Computed values

r2SCAN+U and HSE06 run on KCoP3O9 in P-6c2 finished: single-crystal elastic constant C11 = 120 GPa, single-crystal elastic constant C12 = 41.5 GPa, single-crystal elastic constant C13 = 46.3 GPa, single-crystal elastic constant C33 = 109 GPa, single-crystal elastic constant C44 = 30.0 GPa